Computed values

r2SCAN+rVV10 gives a shorted capacitor of wurtzite Al0.67Sc0.33N (0001) between VN(001) electrodes (8 cation planes thick, ordered alloy with zigzag chains of the rarer cation, rock-salt VN strained to fit the film, abrupt single-domain model, planes counted from the interface that the polarization points away from) (remark: not checked against measurements) a LDOS at E_F (cation plane 7) of 0.0049 per eV per cation and a LDOS at E_F (cation plane 8) of 0.027 per eV per cation.